Calculated properties

* anatase-type zirconia: derived from first-order quasi-harmonic phonons in HSE06 (with r²SCAN's k-mesh correction) mismatch between 5 × 10⁻⁶/K and the mean linear thermal expansion from 300 to 1000 K by HSE06 1.9 10⁻⁶/K